- InHgCuTe3 (Cm), (010) surface plane, 11.1 Å thick: DFT (PBEsol) ionization potential (IP) 4.68 eV
- AuKCl2 (C2/m), (100) surface plane, 12.2 Å thick: r²SCAN+SOC ionization potential (IP) 6.25 eV
- Ba2SiO2S2 (P21/m), (010) surface plane, 9.1 Å thick: DFT (PBEsol) ionization potential (IP) 5.60 eV
- W2SeTe3, molybdenum atom occupying a tungsten lattice site (next to 2 Se and 4 Te) in a sheet, on 1 of 12 sublattice sites: DFT (PBEsol) (remark: doubtful) ionization potential (IP) 4.96 eV
- Bi2Sb2S3Se3, neutral sulfur-on-bismuth antisite (3-fold site) in a sheet, 30-site supercell: PBEsol+D3(BJ) (remark: doubtful) ionization potential (IP) 5.30 eV
- V2SrO6 (C2/c), (001) surface plane, 11.2 Å thick: r2SCAN meta-GGA ionization potential (IP) 6.90 eV
- pyrite-type SnN2, (001) surface plane, 10.2 Å thick: r2SCAN meta-GGA ionization potential (IP) 4.24 eV
- Bi2Ge2O7 (C2/m), (110) surface plane, 5.7 Å thick: HSE12 ionization potential (IP) 7.55 eV